Compound; Symmetry; Method; Result
SmGaSb₂; C222₁, orthorhombic; DFT-r2SCAN; formation energy -0.4 eV/atom
HoTl; P4/mmm, tetragonal; DFT-PBE; formation energy -0.3 eV/atom
Na₃AgCu₂O₆; Pmmm, orthorhombic; r2SCAN+rVV10; net magnetic moment 0.0 μB/atom
KNaSO₄; P3̄m1, trigonal; DFT-HSE06; calculated band gap 7.0 eV
LiTa₂C₃; C2/m, monoclinic; DFT-r2SCAN; volume 11 Å³/atom
BeSiN2; P21/c; DFT-r2SCAN; net magnetic moment 0.0 μB/atom
NbTe₃Br₆; P1, triclinic; r2SCAN+rVV10; formation energy -0.6 eV/atom
Cs₂BaPa₂O₇; I4/mmm, tetragonal; an optimally tuned hybrid with spin-orbit coupling; calculated band gap 5.3 eV
Ba2EuO3; Cmcm; r2SCAN+rVV10; volume 19 Å³/atom
Mg₃Rh; P4/mmm, tetragonal; DFT-r2SCAN; net magnetic moment 0.0 μB/atom
LuOCl; Pmmn, orthorhombic; r2SCAN+rVV10; "density 6.08 g/cm³; energy above competing phases 74 meV/atom; cohesive energy 6.25 eV/atom"
CsAlS₂; P4̄3m, cubic; DFT-r2SCAN; electronic permittivity by r2SCAN 2.85